Calculated properties

r2SCAN run on B4Nb3Ta in Cm, No. 8 finished: lattice constant a = 6.586 Å, unit-cell parameter b = 6.327 Å, lattice constant c = 4.665 Å, calculated density = 9.183 g/cm³, average distance from each atom to its closest neighbor = 2.144 Å, conventional unit cell angle β = 110.7 deg
PBEsol run on BGaP2 in P-4m2, No. 115, at 2 GPa finished: mean atomic volume = 15 Å^3/atom
PET-OMAD-S (machine-learned potential) run on InLaS2 in R3m, No. 160 finished: frequency of the lowest Γ-point optical mode (negative values denote imaginary frequencies) = 39.19 cm^-1
LDA run on CrIr3 in Pm-3m, No. 221, +1.5% biaxial strain in the (110) plane finished: D(E) averaged from about 0.2 eV below to about 0.2 eV above E_F = 0.760 states/eV per atom, average Fermi velocity = 5.326 10⁵ m/s, spin polarization around the Fermi energy = 37.42 %, largest local spin magnetic moment μ_spin = 1.436 μB, energy relative to the unstrained structure = 14.61 meV per atom, average in-plane stress (tensile positive) = 11.55 GPa